We ran DFT-r2SCAN on orthorhombic Mn₂Ir (space group Cmmm) and found that its largest atomic moment is 3.68 μB, its magnetisation is 0.00 T, its size of the spin polarisation at Fermi level is 0.00 % and its lead of parallel spins over the best other order is -301 meV per magnetic atom.